DFT results

YScInN3 (space group I4mm, tetragonal) by GGA-PBEsol → computed smallest direct gap 0.584 eV
chalcopyrite magnesium silicon nitride (space group I-42d, tetragonal) by GGA-PBE → lattice constant a 4.623 Å, lattice constant c 8.078 Å, density 3.093 g/cm³, mean distance to the nearest neighbour 1.849 Å, mean distance from Mg to its 4 nearest neighbours 2.108 Å [lab value: MgSiN2 (Pna21): density 3140 kg/m³ (ceramic, 300 K)]
TiAl4 (space group R-3m, rhombohedral) by GGA-PBE → density of states within about 0.2 eV of the Fermi level 0.580 states/eV per atom
ordered In1.5Ga0.5SbN (space group Pm, monoclinic) by HSE06 hybrid DFT → computed band gap 0.00 eV